Formula	Case	Method	Remark	Initial-state oxygen 1s core-electron binding energy minus its mean value in the film without defects [eV]	Defect-induced initial-state shift in the O 1s binding energy of the same atom [eV]
a-InGaZnO$_{4}$	O atom (bonded to 1 In, 1 Ga and 1 Zn; 3.67 Å from the defect) at an O vacancy holding one H (charge -1; as H on metal; the missing O was bonded to 1 In, 2 Ga and 1 Zn; nearest metals Zn at 1.8 Å, Ga at 2.2 Å, Ga at 2.4 Å, In at 2.5 Å and Ga at 2.9 Å)	r2SCAN	not checked against measurements; a learned potential made the glass; it may ionize in a larger cell; metals trap two of the electrons, and in HSE06 such forms are almost never as stable as charge +1; includes a lasting rearrangement of the glass; without the cell's charged background, about 0.2 eV higher per unit of positive charge; with the core hole its sign may differ	0.03	0.15